Computed values

[r2SCAN] Sb4 Sc5 Se1 (space group Immm): elastic shear modulus = 44.7 GPa, Young's modulus = 111 GPa, Poisson's ratio = 0.24, calculated density = 5.37 g/cm^3, bulk modulus (K) = 72.7 GPa, universal elastic anisotropy (A_U) = 0.72
[r2SCAN] C2 Mn1 S4 Ta4 (space group P2/m): elastic shear modulus = 76.6 GPa, Young's modulus = 190 GPa, Poisson's ratio = 0.24, calculated density = 9.15 g/cm^3, bulk modulus (K) = 121 GPa, universal elastic anisotropy (A_U) = 0.37
[r2SCAN] Gd1 Ni3 (space group R-3m): elastic shear modulus = 58.6 GPa, Young's modulus = 154 GPa, Poisson's ratio = 0.32, calculated density = 9.70 g/cm^3, bulk modulus (K) = 139 GPa, universal elastic anisotropy (A_U) = 0.19
[r2SCAN+rVV10] C16H12AgClN2O4S (space group P-1): elastic shear modulus = 4.3 GPa, Young's modulus = 11.7 GPa, Poisson's ratio = 0.36, calculated density = 1.96 g/cm^3, bulk modulus (K) = 13.0 GPa, universal elastic anisotropy (A_U) = 2.3